## wurtzite AlN (P63mc), B on Al's site next to a vacancy of N, charge 0, spin 1/2, about Cs symmetry, nucleus: Al with 3 N at 1.89 to 1.90 Å, 3.36 Å from the atom with the most spin
r2SCAN on HSE06 geometries results
remark: the isotropic part lacks core polarization
²⁷Al Fermi contact coupling A$_{iso}$: 38.0 MHz
²⁷Al dipolar hyperfine coupling b (A$_∥$ = a$_{iso}$ + 2b): 5.16 MHz

## sapphire (Al$_2$O$_3$), complex formed by N substituting for O and Mg substituting for Al (N$_\text{O}$–Mg$_\text{Al}$), charge 0, spin 1, about C1 symmetry, nucleus: Al with 5 O at 1.80 to 1.94 Å and 1 N at 2.25 Å, 2.25 Å from the atom with the most spin
DD-PBE0 on HSE06 geometries results
remark: the isotropic part lacks core polarization
²⁷Al Fermi contact coupling A$_{iso}$: -11.0 MHz
²⁷Al dipolar hyperfine coupling b (A$_∥$ = a$_{iso}$ + 2b): 2.27 MHz